| compound | space group | case | method | isotropic ⁷Li hyperfine coupling a [MHz] | axial ⁷Li hyperfine coupling b (A∥ = a + 2b) [MHz] | quadrupole coupling eQVzz/h of ⁷Li [MHz] | field-gradient asymmetry η | net spin on the atom (in its Voronoi cell) [electrons] | net s spin on the atom (in its PAW sphere) [electrons] |
|---|---|---|---|---|---|---|---|---|---|
| β-Ga2O3 | C2/m | Al on Ga's site next to Li on Ga's site, charge 0, spin 1, on the Ga site with 4 O at a mean 1.84 Å and the Ga site with 6 O at a mean 2.00 Å, about C1 symmetry, nucleus: Li with 4 O at 1.84 to 1.98 Å, part of the defect, 1.96 Å from the atom with the most spin | HSE06 | -3.07 | -1.16 | 0.28 | 0.56 | -0.008 | -0.001 |